Simulation summary

Crystal	Symmetry	System	Theory	Remark	Result
the aqueous cleavage of the Si-O bond of Si(OH)3-OC2H5 (a cluster model of deposited SiO2) by HF with H3O⁺	-	3 further explicit waters, etchant at 1 mol/L, its parts already together, associative path	ωB97M-V/C-PCM//B3LYP-D4	this method missed its lab check	ΔG‡(25 °C, largest rise from reactants or any earlier minimum) 65.2 kJ/mol; log₁₀(k<sub>TST</sub>/s⁻¹) per bond (25 °C, [preassociated etchant] = 1 M) 1.4
amorphous Ga-Zn oxide (Ga:Zn = 1:1)	-	Zn atom (bonded to 4 O; 2.44 Å from the defect) at interstitial H (charge +1; as a hydroxyl; nearest metals Ga at 2.4 Å, Zn at 2.4 Å, Ga at 2.7 Å, Ga at 2.7 Å and Zn at 2.9 Å)	DFT-r2SCAN	such values missed their lab check; a learned potential made the glass; includes a lasting rearrangement of the glass; the sign means little, as η is near 1	zinc-67 quadrupolar coupling C_Q -20.4 MHz; η<sub>Q</sub> 0.99
a 4-atom Re cluster on Al(111)	-	lowest form found, including any reaction with the surface	r2SCAN+rVV10	this method missed its lab check; includes a reaction with the surface	per-atom dissociation energy of the supported cluster into isolated adatoms 2.72 eV; E/atom above the bulk metal 1.12 eV; per-atom atomization energy of the supported cluster, to free atoms and the bare surface 6.84 eV
reaction CH<sub>3</sub>OH* + I* → CH<sub>3</sub>O* + HI* on the Mo(111) surface	-	-	RPBE//rev-vdW-DF2	not checked against measurements	ΔE<sub>rxn</sub> (species adsorbed separately) 1.53 eV
amorphous In-Zn mixed oxide with a molar In-to-Zn ratio of 1:2	-	O atom (neighbours Zn at 1.97 Å (which has 4 O), Zn at 2.03 Å (4 O), In at 2.05 Å (4 O), Zn at 2.05 Å (4 O)), defect-free, melt-quenched sample 5, broadened by 1 eV, energy scale aligned to the experimental peak of ZnO	r2SCAN with half a core hole	not checked against measurements; a learned potential made the glass	O K-edge absorption cross section at the 1st of 2 peaks 1.01 Mb; O K-edge absorption cross section at the 2nd of 2 peaks 0.94 Mb
unsupported (0001) film of hexagonal (P-3m1) La<sub>2</sub>O<sub>3</sub>, 4 cation layers thick	-	planes indexed in a 3.9 × 3.9 × 6.1 Å lattice, strained by -2% along both in-plane axes, bare surfaces	one-shot HSE06 on r2SCAN+rVV10 orbitals and geometries	not checked against measurements	surface energy per unit area (mean of both faces, relative to the equally strained crystal) 0.62 J m⁻²; energy relative to the bulk hexagonal (P-3m1) phase without strain 267.4 meV per cation; energy of the equally strained crystal that it was cut from relative to the bulk hexagonal (P-3m1) phase without strain 17.2 meV per cation
RuAl	Pm-3m, No. 221	vacancy-mediated migration of rhenium, from substitutional Re on the Ru sublattice plus an Ru vacancy, the most stable pair having Re on an Al site	optB86b-vdW on r2SCAN geometries	not checked against measurements; an upper bound; activation energies built on it missed their lab check	migration barrier in all three dimensions 2.17 eV; energy of the highest solute–vacancy exchange transition state above the lowest-energy solute–vacancy pair 2.08 eV
amorphous Si<sub>3</sub>N<sub>4</sub> surface bearing 4.3 fluorine atoms and 4.3 NH groups per square nanometer	-	etch step (*N)2(*NH)SiF + HF(g) → (*N)2SiF2···*NH2 (HF adding across the Si-N back bond (to *NH)), at the reacting Si, whose initial neighbours F, N, N and N sit at 1.59, 1.69, 1.80 and 1.84 Å, lateral cell area 1.16 nm²	RPBE//r2SCAN+rVV10	not checked against measurements; its edge-sharing tetrahedra may be unusually reactive; one patch of a glass that a learned potential made; one site of one small amorphous model; other bonds change too; the surface is metastable, as it has a lower form	reaction energy from separated reactants to product -2.61 eV
N<sub>2</sub>O on Rh(111) precovered with C5HF6O2 (hfac) at 1.3 per nm²	-	1.57 nm² cell, hfac: hexafluoroacetylacetonate	rev-vdW-DF2	this method missed its lab check on clean surfaces; the clean surface's cell may differ in width	change in E<sub>ads</sub> with respect to the pristine surface (positive = less strongly bound) 0.11 eV
a bilayer of GaSe-type In2SSe (Se-In-In-S from the bottom) on GaSe-type In2SSe (S-In-In-Se from the bottom) in AbbA BaaB stacking	-	sites lettered from the bottom, anions in capitals	HSE06 on r2SCAN+rVV10 geometries	not checked against measurements	calculated E<sub>g</sub> 2.04 eV
vitreous Y<sub>2</sub>Si<sub>2</sub>O<sub>7</sub>	-	one H2O molecule, at one cell's bottleneck, in a ring of 4 Y, 3 Si and 7 O atoms, centred 1.3 Å from the nearest atom of the undisturbed glass, closest contact H to O 1.39 Å, at the transition state	r2SCAN+rVV10	a learned potential made the glass; bonds of the glass change; for the intact gas, which may also react with the glass; one of the path's saddles is unconfirmed, so the barrier may be too low; a lower path may be missing; the top is approximate, as no saddle converged	maximum guest harmonic frequency in the frozen-host approximation 3730 1/cm; 2nd highest guest harmonic frequency in the frozen-host approximation 2420 1/cm; ω<sub>harm</sub> of the guest (3rd highest mode, fixed host) 1510 1/cm; ω<sub>harm</sub> of the guest (4th highest mode, fixed host) 950 1/cm; ω<sub>harm</sub> of the guest (5th highest mode, fixed host) 840 1/cm; ω<sub>harm</sub> of the guest (6th highest mode, fixed host) 520 1/cm
wurtzite-type GaN with calcium substituted on 8.33% and titanium on 8.33% of the cation sites	-	(0001) film, 0% biaxial strain, one Ga<sub>40</sub>Ca<sub>4</sub>Ti<sub>4</sub>N<sub>48</sub> SQS	r2SCAN+rVV10	-	ECN of Ga 3.9; average length of bonds to Ga 1.949 Å; ECN of Ca 4.0; average length of bonds to Ca 2.254 Å; ECN of Ti 3.9; average length of bonds to Ti 1.941 Å
uncoated rutile-phase SnO<sub>2</sub>(110)	-	ordered monolayer of the thiol C12H10S (R-SH → RS* + H*, R = biphenyl-4-yl, H* on a surface anion)	BEEF-vdW on rev-vdW-DF2 geometries	not checked against measurements; sensitive to the slab's thickness; a small difference, which magnifies errors	reaction energy ΔE<sub>r</sub> per molecule inserted into the monolayer (from 2.33 to 3.11 molecules/nm², negative if downhill) -1.0 eV; reaction energy ΔE<sub>r</sub> per molecule inserted into the monolayer (from 3.11 to 4.66 molecules/nm², negative if downhill) 0.1 eV
amorphous In-Ga-Zn oxide (In:Ga:Zn = 1:3:2)	-	Ga atom (neighbours O at 1.89, 1.90, 1.92, 2.04 and 2.08 Å; nearest metal Ga at 2.88 Å; 5.21 Å from the defect) at an O vacancy holding one H (charge 0; as H on metal; the missing O was bonded to 1 In and 2 Ga; nearest metals Ga at 1.7 Å, In at 2.2 Å, Ga at 2.8 Å, Ga at 2.8 Å and Ga at 3.3 Å)	LAK on r2SCAN geometries	a learned potential made the glass; this form is never the stable one in HSE06	atomic s spin population ρ<sub>s</sub> in the PAW sphere 0.002 electrons; n<sub>p</sub>↑ − n<sub>p</sub>↓ within the atomic PAW sphere 0.004 electrons; d spin density integrated over the atom's PAW sphere 0.006 electrons
one Re atom on a substrate-free 1H-NbS<sub>2</sub> single layer with an isolated S vacancy in the upper atomic plane of S	-	-	RPBE on rev-vdW-DF2 geometries	not checked against measurements; a trap on the path costs more to leave; from below, a trap on the path costs more to leave	out-of-plane diffusion barrier across the sheet from the top side, from the landing site 1.49 eV; activation energy for passing through the sheet from below, starting from the landing site 1.01 eV
SiO<sub>2</sub>(101) (α-cristobalite, 4.9 single silanols/nm²)	-	reaction Si-O-H* + Zr(NMe2)4 → Si-O-Zr(NMe2)3* + HNMe2 (next cycle's ligand exchange; following O-H* + SiCl4 → O-SiCl3* + HCl and then O-SiCl3* + H2O → O-SiCl2(OH)* + HCl and then O-SiCl2(OH)* + H2O → O-SiCl(OH)2* + HCl and then O-SiCl(OH)2* + H2O → O-Si(OH)3* + HCl; the grafted Si is bonded to one O of the surface), simulation cell of area 1.63 nm²	r2SCAN+rVV10	-	vacuum-aligned highest occupied eigenvalue of the initial slab -7.95 eV; vacuum-referenced LUMO level of the slab prior to the reaction -1.39 eV; energy of the slab's highest occupied state with respect to vacuum after reaction and desorption of any gaseous byproduct -5.09 eV; E<sub>LUMO</sub> − E<sub>vac</sub> of the slab after reaction, with any gaseous byproduct removed -1.33 eV